PBEsol run on NiAgIn4 (I422) finished: mean density of states in a window of roughly ±0.4 eV centred on EF = 0.482 states/eV per atom
r2SCAN run on NiCu3Al4 (Pmmm), neutral Cu vacancy defect (Vac_Cu) (14-fold site), supercell of 32 atoms finished: mean density of states in a window of roughly ±0.4 eV centred on EF = 0.201 states/eV per atom
optB88-vdW run on NbMo3Se8 (Pmm2) finished: mean density of states in a window of roughly ±0.4 eV centred on EF = 0.332 states/eV per atom
AM05 run on Cu4SbAs (P4mm) finished: mean density of states in a window of roughly ±0.4 eV centred on EF = 0.313 states/eV per atom
LDA run on RhIr3O8 (Cmmm), neutral Rh-on-Ir antisite (site 2 of 2), 24-atom cell finished: mean density of states in a window of roughly ±0.4 eV centred on EF = 0.471 states/eV per atom
PBEsol run on IrCuAl2 (P63mc), substitutional Co on the Ir site (Co_Ir), substitution level 1/8 finished: mean density of states in a window of roughly ±0.4 eV centred on EF = 0.427 states/eV per atom
PBEsol run on Ca2Pd3Ge (R-3m) finished: mean density of states in a window of roughly ±0.4 eV centred on EF = 0.364 states/eV per atom
LDA run on CdI2-type platinum diselenide, neutral Pt vacancy defect (Vac_Pt), supercell of 27 atoms finished: mean density of states in a window of roughly ±0.4 eV centred on EF = 0.301 states/eV per atom
PBE run on 2H-elemental silver, substitutional In (In_Ag), 6.25% In substitution finished: mean density of states in a window of roughly ±0.4 eV centred on EF = 0.274 states/eV per atom
LAK run on Si5C (C2/m), neutral Si vacancy (site 4 of 5), 24-atom cell finished: mean density of states in a window of roughly ±0.4 eV centred on EF = 0.138 states/eV per atom
LDA run on MoSiC2 (P3m1) finished: mean density of states in a window of roughly ±0.4 eV centred on EF = 0.345 states/eV per atom
PBE run on Hf5CN4 (R-3m), neutral N vacancy defect (Vac_N) (site 2 of 2), supercell of 30 atoms finished: mean density of states in a window of roughly ±0.4 eV centred on EF = 0.286 states/eV per atom
PBEsol run on B20 manganese monosilicide (P213), neutral Si vacancy defect (Vac_Si), supercell of 32 atoms finished: mean density of states in a window of roughly ±0.4 eV centred on EF = 0.811 states/eV per atom, spin polarization near the Fermi level = -17.32 %, total spin moment per cell = 17.21 μB, maximum atom-resolved spin moment = 1.881 μB
PBE run on TiNbRu4Al2 (P4/mmm) (remark: doubtful) finished: mean density of states in a window of roughly ±0.4 eV centred on EF = 0.451 states/eV per atom
LDA run on Ti2CN (R-3m), neutral C vacancy defect (Vac_C), supercell of 28 atoms finished: mean density of states in a window of roughly ±0.4 eV centred on EF = 0.311 states/eV per atom
PBEsol run on Si2GeSn (P3m1), substitutional Mg on the Sn site (Mg_Sn), 11.1% Mg substitution finished: mean density of states in a window of roughly ±0.4 eV centred on EF = 0.147 states/eV per atom
LDA run on Ti6CN5 (P-1) finished: mean density of states in a window of roughly ±0.4 eV centred on EF = 0.386 states/eV per atom
SCAN run on rock-salt VC (Fm-3m) finished: mean density of states in a window of roughly ±0.4 eV centred on EF = 0.550 states/eV per atom
PW91 run on TaNb3C4 (Pm-3m), neutral Nb vacancy, 32-atom cell (remark: doubtful: the k-mesh, or the interpolation on it, may be too coarse) finished: mean density of states in a window of roughly ±0.4 eV centred on EF = 0.336 states/eV per atom
LDA run on Ga6SbBi5 (Pmm2) finished: mean density of states in a window of roughly ±0.4 eV centred on EF = 0.109 states/eV per atom
revPBE run on SiC (P63/mmc), (11-20) surface, 8.6 Å film (remark: doubtful) finished: mean density of states in a window of roughly ±0.4 eV centred on EF = 0.144 states/eV per atom
LDA run on PtSeTe (P3m1), substitutional Sb on the Te site (Sb_Te), substitution level 1/9 finished: mean density of states in a window of roughly ±0.4 eV centred on EF = 0.312 states/eV per atom
PBE run on TiIrO4 (Cmmm), substitutional N on the O site (N_O) (next to 2 Ir and 1 Ti), substitution level 1/16 finished: mean density of states in a window of roughly ±0.4 eV centred on EF = 0.355 states/eV per atom
r2SCAN run on Ni8GeSi7 (Cm), substitutional Ag on the Ni site (Ag_Ni) (site 4 of 6), 6.25% Ag substitution finished: mean density of states in a window of roughly ±0.4 eV centred on EF = 0.290 states/eV per atom